Within PBEsol+D3(BJ), MgCd4Se4S [No. 1] (remark: doubtful: it includes the strain energy of another functional's geometry) is found to have an enthalpy of mixing ΔH_mix from the I-4 end members MgCd4S5 and MgCd4Se5 of 0.176 meV atom⁻¹.